Calculated properties

Formula  System  Theory  Remark  Result
conversion of H2O* + O* into 2 OH* on the Ir(100) slab  -  harmonic transition-state theory on optB88-vdW//rev-vdW-DF2  the same calculation in rev-vdW-DF2 missed its lab check on barriers; a lower minimum lies just before the saddle  log10 of the forward reaction rate per site in s⁻¹ at unit coverages and 200 °C 13.0; log10 of the forward reaction rate per site in s⁻¹ at unit coverages and 300 °C 13.1; log10 of the forward reaction rate per site in s⁻¹ at unit coverages and 400 °C 13.0
extra W atom in ordinary-density amorphous SiO2 built by bond switching  εF = Eg/2, referenced to the VBM  DD-PBE0 on r2SCAN geometries  not checked against measurements; the glass is a bond-switching model; no lower charge was tried  stable charge state q 2 e